DFT results

| crystal | space group | functional | result | observed |
|---|---|---|---|---|
| potassium polonide | Fm-3m | r²SCAN shifted to the HSE06 gap + spin-orbit coupling | refractive index at long wavelengths 2.03; electronic permittivity 4.11; refractive index at 589 nm 2.32; onset of direct absorption at 1 per μm 1.84 eV; calculated onset above band gap 0.06 eV; onset of direct absorption at 10 per μm 2.89 eV | - |
| CaAu2F12 | P-4m2 | r²SCAN+rVV10 shifted to the HSE06 gap | refractive index at long wavelengths 1.72; electronic permittivity 2.95; refractive index at 589 nm 1.76; birefringence at long wavelengths 0.005; birefringence at 589 nm 0.001; Abbe number 21 | - |
| Y2TiVO6 | P21/c | r²SCAN+U shifted to the HSE06 gap | refractive index at long wavelengths 2.40; electronic permittivity 5.75; refractive index at 589 nm 3.37; birefringence at long wavelengths 0.159; birefringence at 589 nm 0.427; onset of direct absorption at 1 per μm 1.77 eV | - |
| Ho2SiO4Se | Pbcm | r²SCAN shifted to the HSE06 gap | refractive index at long wavelengths 2.16; electronic permittivity 4.68; refractive index at 589 nm 2.24; birefringence at long wavelengths 0.037; birefringence at 589 nm 0.041; Abbe number 21 | - |
| C34H26 | P-1 | r²SCAN+rVV10 shifted to the HSE06 gap | refractive index at long wavelengths 1.89; electronic permittivity 3.57; refractive index at 589 nm 2.02; birefringence at long wavelengths 0.432; birefringence at 589 nm 0.614; Abbe number 6.8 | - |
| C3H7BaN3O3S3 | P21/c | r²SCAN+rVV10 shifted to the HSE06 gap | refractive index at long wavelengths 1.93; electronic permittivity 3.74; refractive index at 589 nm 2.02; birefringence at long wavelengths 0.181; birefringence at 589 nm 0.210; Abbe number 14 | - |
| AgCrHfS4 | Imma | r²SCAN shifted to the HSE06 gap | refractive index at long wavelengths 2.87; electronic permittivity 8.26; refractive index at 589 nm 3.36; birefringence at long wavelengths 0.045; birefringence at 589 nm 0.162; onset of direct absorption at 1 per μm 1.75 eV | - |
| beta-calcium borohydride | P42/m | r²SCAN shifted to the HSE06 gap | refractive index at long wavelengths 1.65; electronic permittivity 2.73; refractive index at 589 nm 1.67; birefringence at long wavelengths 0.014; birefringence at 589 nm 0.015; Abbe number 44 | - |
| (NH4)2V3O8 | P4bm | r²SCAN+U+rVV10 shifted to the HSE06 gap | refractive index at long wavelengths 1.90; electronic permittivity 3.61; refractive index at 589 nm 1.98; birefringence at long wavelengths 0.011; birefringence at 589 nm 0.038; Abbe number 12 | - |
| C17H16Cl2N2 | P-1 | r²SCAN+rVV10 shifted to the HSE06 gap | refractive index at long wavelengths 1.81; electronic permittivity 3.29; refractive index at 589 nm 1.88; birefringence at long wavelengths 0.130; birefringence at 589 nm 0.156; Abbe number 17 | - |
| NaCuS2 | Pnnm | r²SCAN shifted to the HSE06 gap | refractive index at long wavelengths 2.93; electronic permittivity 8.56; birefringence at long wavelengths 1.295; birefringence at 589 nm 6.769; onset of direct absorption at 1 per μm 2.01 eV; calculated onset above band gap 0.61 eV | - |
| BaBe2(BO3)2 | Fddd | r²SCAN shifted to the HSE06 gap | refractive index at long wavelengths 1.66; electronic permittivity 2.75; refractive index at 589 nm 1.67; birefringence at long wavelengths 0.050; birefringence at 589 nm 0.052; Abbe number 75 | - |
| C6H6N4S2 | P21/c | r²SCAN+rVV10 shifted to the HSE06 gap | refractive index at long wavelengths 1.98; electronic permittivity 3.92; refractive index at 589 nm 2.07; birefringence at long wavelengths 0.439; birefringence at 589 nm 0.552; Abbe number 13 | - |
| K2MgB4N4H20 | I41/a | r²SCAN shifted to the HSE06 gap | refractive index at long wavelengths 1.53; electronic permittivity 2.35; refractive index at 589 nm 1.55; birefringence at long wavelengths 0.009; birefringence at 589 nm 0.010; Abbe number 53 | - |
| zinc tantalate | P321 | r²SCAN shifted to the HSE06 gap | refractive index at long wavelengths 2.18; electronic permittivity 4.74; refractive index at 589 nm 2.23; birefringence at long wavelengths 0.082; birefringence at 589 nm 0.097; Abbe number 29 | - |
| FrFeVF6 | Imma | r²SCAN+U shifted to the HSE06 gap | refractive index at long wavelengths 1.56; electronic permittivity 2.43; refractive index at 589 nm 1.58; birefringence at long wavelengths 0.033; birefringence at 589 nm 0.038; onset of direct absorption at 1 per μm 2.36 eV | - |
| K3NaAg2Sb2 | Pm | r²SCAN+rVV10 shifted to the HSE06 gap | refractive index at long wavelengths 2.78; electronic permittivity 7.76; refractive index at 589 nm 3.99; birefringence at long wavelengths 0.534; birefringence at 589 nm 1.594; onset of direct absorption at 1 per μm 1.92 eV | - |
| C10H14 | P21/c | r²SCAN+rVV10 shifted to the HSE06 gap | refractive index at long wavelengths 1.69; electronic permittivity 2.87; refractive index at 589 nm 1.73; birefringence at long wavelengths 0.216; birefringence at 589 nm 0.243; Abbe number 29 | - |
| Tl2Hg(SeO3)2 | R-3m | r²SCAN shifted to the HSE06 gap | refractive index at long wavelengths 2.10; electronic permittivity 4.43; refractive index at 589 nm 2.18; birefringence at long wavelengths 0.083; birefringence at 589 nm 0.081; Abbe number 21 | - |
| Ho(OH)S | P21/m | r²SCAN shifted to the HSE06 gap | refractive index at long wavelengths 2.12; electronic permittivity 4.49; refractive index at 589 nm 2.19; birefringence at long wavelengths 0.187; birefringence at 589 nm 0.221; Abbe number 23 | - |
| Pd2PoO4 | I41/a | r²SCAN shifted to the HSE06 gap | refractive index at long wavelengths 3.03; electronic permittivity 9.15; refractive index at 589 nm 3.49; birefringence at long wavelengths 0.002; birefringence at 589 nm 0.207; onset of direct absorption at 1 per μm 1.63 eV | - |
| Sr2AcPaN4 | P2/m | r²SCAN shifted to the HSE06 gap | refractive index at long wavelengths 2.54; electronic permittivity 6.46; refractive index at 589 nm 2.86; birefringence at long wavelengths 0.185; birefringence at 589 nm 0.212; onset of direct absorption at 1 per μm 1.95 eV | - |
| Li2Pb2CuB4O10 | C2/c | r²SCAN shifted to the HSE06 gap | refractive index at long wavelengths 1.77; electronic permittivity 3.15; refractive index at 589 nm 1.80; birefringence at long wavelengths 0.064; birefringence at 589 nm 0.068; Abbe number 42 | - |
| CsAlSbH | R3m | r²SCAN+rVV10 shifted to the HSE06 gap | refractive index at long wavelengths 2.53; electronic permittivity 6.38; refractive index at 589 nm 2.86; birefringence at long wavelengths 0.360; birefringence at 589 nm 0.577; onset of direct absorption at 1 per μm 2.49 eV | - |
| SmTbBr3 | C2/m | r²SCAN+rVV10 shifted to the HSE06 gap | refractive index at long wavelengths 2.77; electronic permittivity 7.67; refractive index at 589 nm 2.33; birefringence at long wavelengths 0.273; birefringence at 589 nm 0.589; onset of direct absorption at 1 per μm 1.26 eV | - |
| C8HKN4O2 | P21/c | r²SCAN+rVV10 shifted to the HSE06 gap | refractive index at long wavelengths 1.95; electronic permittivity 3.81; refractive index at 589 nm 2.27; birefringence at long wavelengths 0.709; birefringence at 589 nm 1.340; onset of direct absorption at 1 per μm 2.36 eV | - |
| zinc-blende beryllium oxide | - | r²SCAN shifted to the HSE06 gap | refractive index at long wavelengths 1.68; electronic permittivity 2.82; refractive index at 589 nm 1.69; Abbe number 110; onset of direct absorption at 1 per μm 9.52 eV; calculated onset above band gap 0.84 eV | BeO (hexagonal, P63mc): refractive index 1.719 (293 K); BeO (wurtzite, P63mc): electronic permittivity 2.95 |
| ZnIn2TeS3 | P2/m | r²SCAN+rVV10 shifted to the HSE06 gap | refractive index at long wavelengths 2.59; electronic permittivity 6.71; refractive index at 589 nm 2.84; birefringence at long wavelengths 0.074; birefringence at 589 nm 0.053; onset of direct absorption at 1 per μm 1.92 eV | - |
| In2NbCl4F2 | C2/m | r²SCAN+rVV10 shifted to the HSE06 gap | refractive index at long wavelengths 2.06; electronic permittivity 4.23; refractive index at 589 nm 2.15; birefringence at long wavelengths 0.175; birefringence at 589 nm 0.231; onset of direct absorption at 1 per μm 2.34 eV | - |
| Ca2AgCoN2 | Pmmm | r²SCAN shifted to the HSE06 gap | refractive index at long wavelengths 3.19; electronic permittivity 10.2; refractive index at 589 nm 3.46; birefringence at long wavelengths 0.187; birefringence at 589 nm 1.226; onset of direct absorption at 1 per μm 1.24 eV | - |
| MgCdTe2 | P3m1 | r²SCAN+rVV10 shifted to the HSE06 gap | refractive index at long wavelengths 2.45; electronic permittivity 6.01; refractive index at 589 nm 2.70; birefringence at long wavelengths 0.008; birefringence at 589 nm 0.031; onset of direct absorption at 1 per μm 2.27 eV | - |
| SmCuO2 | R-3m | r²SCAN shifted to the HSE06 gap | refractive index at long wavelengths 2.06; electronic permittivity 4.24; refractive index at 589 nm 2.15; birefringence at long wavelengths 0.138; birefringence at 589 nm 0.176; Abbe number 16 | - |